* Ca₂ZrTiSi₂O₁₀ (P-1), H interstitial (Hᵢ): r2SCAN with HSE06 band edges (remark: further charges may be stable) no. of unpaired e⁻ (charge +1) 0.00, no. of unpaired e⁻ (charge 0) 1
* LiMg₂RuH₇ (P6₃/mmc), Ru on the Mg site (Ru_Mg): r2SCAN with HSE06 band edges (remark: further charges may be stable) no. of unpaired e⁻ (charge -3) 1, no. of unpaired e⁻ (charge -4) 0.00
* FeAs₄ (C222₁), C substituting for As (C_As), growth environment most conducive to this defect, lattice site 8c (0.22, 0.48, 0.7): r2SCAN with HSE06 band edges formation energy at the VBM for charge state 0 3.69 eV, formation energy at the VBM for charge state -1 3.70 eV
* Bi0.5Eu0.5VO4 (I41/amd), random alloy: DFT-r2SCAN average sphere-integrated spin moment magnitude per Eu atom 5.94 μB
* BaThBr₆ (Pmma), O substituting for Br (O_Br), 4i, frac. coords. 0.07 0 0.86, growth conditions minimizing the defect's E_form: r2SCAN+rVV10 with HSE06 band edges formation energy at the VBM for charge state +1 2.03 eV, formation energy at the VBM for charge state -1 2.84 eV
* BiCuO₂(001) slab (P2₁/m), outermost layer O, subsurface Bi, from the bulk band edges: r2SCAN+rVV10 E_vac − E_VBM 4.46 eV
* KNaTe (Pnma), K vacancy (V_K): r2SCAN+rVV10 with HSE06 band edges (remark: further charges may be stable) ZPL (e⁻ capture at q = 0) 2.22 eV, lattice relaxation energy for electron capture by the 0 charge state 0.47 eV, average phonon energy ⟨ħω⟩ for electron trapping at a defect of charge 0 16 meV, lower-bound estimate of the Huang–Rhys parameter S for electron trapping in charge state 0 29.0, classical CC-diagram barrier to nonradiative electron trapping by a defect of charge 0 1.62 eV, luminescence peak if a centre of charge 0 captures an electron radiatively 1.75 eV
* zinc-blende GaAs (F-43m), N on As's site next to S on As's site: DFT-r2SCAN binding energy of the complex ((N_As–S_As)⁺ formed from N_As⁰ + S_As⁺, positive = bound) 0.00 eV
* HfTaFe₄(110) slab (F-43m), outermost layer half a layer of Fe, subsurface HfTaFe₂: DFT-r2SCAN directionally averaged tensile surface stress 1.8 N/m
* YAlTeO₆ (P-31c), Sb substituting for Te (Sb_Te): DFT-HSE06 (remark: further charges may be stable) (0/−) CTL above the VBM 1.00 eV, (0/−) CTL below the CBM 4.63 eV
* BaCo2(AsO4)2 (R-3), (01-15) surface, ending in O over O: r2SCAN+U surface energy per unit area 0.68 J/m²
* ZnAlSbTe (R3m), F on Te's site: r2SCAN+rVV10 with HSE06 band edges (+/−) CTL above the VBM 1.05 eV, (+/−) CTL below the CBM 1.00 eV, (−/3−) CTL above the VBM 1.84 eV, (−/3−) CTL below the CBM 0.21 eV